DFT results

formula & space group & system & theory & remark & result \\
\hline
RhIn6 & P4/mmm & - & HSE06 & - & bulk modulus 56 GPa \\
NiLaCa$_{2}$Sr & P4/mmm & - & SOGGA & - & electronic density of states near the Fermi level (within about 0.4 eV) 0.943 states/eV per atom \\
Ga$_{2}$In$_{3}$As$_{2}$Sb$_{3}$ & Imm2 & Vac$_\text{Ga}^{0}$ (site 1 of 2), relative to the pure elements, supercell of 30 atoms & r²SCAN & - & formation energy E$_{f}$ 2.82 eV \\
Au$_{3}$PdHf$_{2}$ & P4mm & - & MACE-MPA-0 (machine-learned potential) & - & Voigt–Reuss–Hill shear modulus 48.51 GPa; E$_{Hill}$ 132.9 GPa; stiffness matrix element C11 183.2 GPa; stiffness matrix element C12 164.5 GPa; stiffness matrix element C13 132.3 GPa; stiffness matrix element C33 344.4 GPa \\
MoO2Cl2 & Pmc21 & sheet, 1 layer & HSE06 & - & conduction band minimum below the vacuum level 5.70 eV \\
herzenbergite (tin monosulfide) & - & Rh$_\text{Sn}$, substituted fraction x = 1/16 & LDA & doubtful: it includes the strain energy of another functional's geometry & ΔE$_{sub}$ 1.37 eV \\
Zr$_{5}$Sb$_{3}$Se & P6$_{3}$/mcm & Vac$_\text{Sb}^{0}$, relative to the pure elements, supercell of 36 atoms & OFR2 & doubtful: it includes the strain energy of another functional's geometry & formation energy E$_{f}$ 3.17 eV \\
MgCa$_{2}$AsSb & Cmc2$_{1}$ & (100) face, 4.4 Å thick layer & HSE12s+SOC & - & ionization energy 3.67 eV \\
Pd$_{8}$Si & I4/mmm & - & SOGGA & - & electronic density of states near the Fermi level (within about 0.4 eV) 0.971 states/eV per atom \\
Ru$_{6}$MgAs$_{4}$ & P$\bar{6}$m2 & Mg$_\text{As}^{0}$ (6-fold site), 33-atom simulation cell & HSE06 & - & electronic density of states near the Fermi level (within about 0.4 eV) 0.457 states/eV per atom \\
ordered TaW$_{0.5}$Mo$_{0.5}$ & P4mm & - & r²SCAN & - & electronic density of states near the Fermi level (within about 0.2 eV) 0.593 states/eV per atom; mean Fermi speed 7.155 10⁵ m/s \\
In$_{2}$Mg$_{5}$Sr & Immm & In$_\text{Mg}^{0}$ (9-fold site), 24-atom simulation cell & PBEsol & doubtful: it relaxed to a cell whose proportions differ from the given one's by over 8% & electronic density of states near the Fermi level (within about 0.4 eV) 0.397 states/eV per atom \\
AlRhCa$_{2}$ & R3m & - & r²SCAN & - & E$_{f}$ -0.50 eV atom⁻¹ \\
Ti$_{3}$HfGe$_{2}$Si$_{6}$ & C2 & Sb$_\text{Ge}$ (10-fold site), substituted fraction x = 1/6 & PBEsol & - & electronic density of states near the Fermi level (within about 0.4 eV) 0.333 states/eV per atom \\
Rh$_{3}$Ti & Pm$\bar{3}$m & - & SOGGA & - & electronic density of states near the Fermi level (within about 0.4 eV) 0.930 states/eV per atom \\
Zn$_{2}$PdCaGe & C2 & - & SOGGA & - & electronic density of states near the Fermi level (within about 0.4 eV) 0.464 states/eV per atom \\
Cu$_{2}$AgAu$_{2}$Pd$_{2}$ & C2/m & - & LDA & doubtful: it includes the strain energy of another functional's geometry & E$_{f}$ -0.06 eV atom⁻¹ \\
NbTi$_{4}$ZrN$_{6}$ & P3m1 & - & HISS & - & electronic density of states near the Fermi level (within about 0.4 eV) 0.317 states/eV per atom \\
Ca$_{6}$Li$_{2}$NaN$_{3}$Se$_{3}$ & C2/m & - & PET-OMAD-S (machine-learned potential) & - & volume 18.6 Å^3/atom \\
NiMn$_{3}$Ta$_{2}$ & P6$_{3}$/mmc & - & r²SCAN & - & volume 12.8 Å^3/atom \\
Sn$_{2}$In$_{3}$RhLa$_{3}$ & P$\bar{6}$2m & - & rev-vdW-DF2 & - & electronic density of states near the Fermi level (within about 0.2 eV) 0.419 states/eV per atom \\
Ni$_{6}$ScP$_{4}$ & P$\bar{6}$m2 & Vac$_\text{Ni}^{0}$ (11-fold site), 33-atom simulation cell & r²SCAN & - & electronic density of states near the Fermi level (within about 0.4 eV) 0.494 states/eV per atom \\
AlB2-type scandium diboride & P6/mmm & (10$\bar{1}$1) face, 12.8 Å thick layer & vdW-DF3-opt2 & doubtful: it includes the strain energy of another functional's geometry & surface energy per unit area 2.66 J/m² \\
AlLa$_{6}$Sb$_{2}$ & P$\bar{6}$2m & (10$\bar{1}$0) face, 14.7 Å thick layer & optB88-vdW & - & electronic density of states near the Fermi level (within about 0.2 eV) 1.506 states/eV per atom \\
Zr5Sb3As & P63/mcm & In substituting for Sb, 1 in 12 & r²SCAN & - & cell parameter a 8.630 Å; lattice parameter c 5.947 Å; mean distance between the dopant and its 13 nearest neighbours 3.222 Å; atomic volume change ΔΩ/Ω$_{0}$ 0.057 % \\
Pt$_{3}$TeS$_{4}$Se & - & two-dimensional crystal & rev-vdW-DF2 & doubtful & ionization energy 5.47 eV \\
AlGa$_{7}$P$_{2}$Sb$_{6}$ & R3m & Sn$_\text{Ga}$ (site 1 of 7), with 14.3% tin & HSE06 & - & theoretical E$_{gap}$ (HOMO-LUMO) 0.000 eV \\
HgAg$_{2}$GeS$_{2}$Se$_{2}$ & Fmm2 & (110) face, 11.5 Å thick layer & HSE06 & - & ionization energy 6.56 eV \\
In$_{5}$Nb$_{2}$ & P4/mbm & (100) face, 10.0 Å thick layer & HSE06 & - & E$_{vac}$ − E$_{F}$ 4.00 eV \\
In2SnGeO7 & Cm & - & HSE06 & - & theoretical E$_{gap}$ 3.43 eV \\
SnZrHf & P4/nmm & - & HSE06 & - & electronic density of states near the Fermi level (within about 0.4 eV) 0.581 states/eV per atom \\
Hg6Zn3TeS5Se3 & Cm & far pair & OFR2 & - & theoretical E$_{gap}$ (HOMO-LUMO) 0.000 eV \\